Zr2RhPd (space group Pmc21) was studied in r2SCAN, where its states at the Fermi level equals 0.74 per eV per atom.
Within r2SCAN, Ba2RhAuGe (space group P4/nmm, #129) is found to have a states at the Fermi level of 0.73 per eV per atom.
Within r2SCAN+rVV10, Ba2RhPt3Bi4 (space group P-4m2, #115) is found to have a states at the Fermi level of 0.60 per eV per atom.
LiFePt6 (space group Fm-3m, #225) was studied in r2SCAN, where its states at the Fermi level equals 0.66 per eV per atom.